Calculated properties

LiInC12 [P6/mmm] was studied in DFT-PBEsol, where its calculated bandgap equals 0.00 eV.

CsRbIn<sub>2</sub>Cl<sub>6</sub> [F-43m] was studied in DFT-r2SCAN, where its average volume per atom equals 33.0 Å³ per atom.